Computed values

| Compound | Space group | System | Theory | Remark | Result |
|---|---|---|---|---|---|
| willemite-II Si3N4 | I-43d | neutral N vacancy, 28-atom cell, N-rich | r2SCAN+D4 | doubtful: it includes the strain energy of another functional's geometry | formation energy 6.1 eV |
| MgB2Si2 | No. 14 | neutral vacancy on the magnesium sublattice, 30-site supercell | r2SCAN | - | mean density of states in a window of roughly ±0.4 eV centred on E_F 0.256 states/eV per atom |
| 1T-PtSe2 | No. 164 | - | LDA | doubtful: it includes the strain energy of another functional's geometry | formation energy from the elements -0.4 eV atom⁻¹ |
| NbMoN2 | No. 25 | - | LDA (VWN) | - | mean density of states in a window of roughly ±0.4 eV centred on E_F 0.398 states/eV per atom |
| NbW3S8 | Cm | sheet, 1 layer | r2SCAN+D3(BJ) | - | mean nearest-neighbor separation 2.413 Å; distance between the outermost atomic planes 3.099 Å; lattice parameter a 6.457 Å |
| BaSrF4 | No. 31 | (100) facet, 8.0 Å slab | PBE | - | mean nearest-neighbor separation 2.462 Å; film thickness measured between the outermost atomic centers 6.629 Å; shortest nearest-neighbor distance 2.393 Å |
| In4B2P3As3 | No. 8 | - | r2SCAN | - | average volume per atom 21 Å^3/atom |
| GaAlO3 | No. 8 | nitrogen-for-oxygen substitution (next to 3 Ga), 16.7% N substitution | mBJ | - | calculated energy gap between occupied and unoccupied states 2.920 eV |